hexagonal ZnAgSb in P63mc by SevenNet-0 (machine-learned potential) (remark: doubtful: it relaxed to a cell whose proportions differ from the given one's by over 8%) -> lowest zone-centre optic mode frequency (negative when imaginary) 36.79 cm-1
orthorhombic HgZn4S3Se2 in Imm2 by DFT (PBEsol) -> lowest zone-centre optic mode frequency (negative when imaginary) 27.82 cm-1
orthorhombic Ca4Ir2TiPtN4 in Fmmm by PET-OMat-S (machine-learned potential) -> lowest zone-centre optic mode frequency (negative when imaginary) 45.86 cm-1
L10 FeNi, at 2 GPa by DFT (PBEsol) -> lowest zone-centre optic mode frequency (negative when imaginary) 215.9 cm-1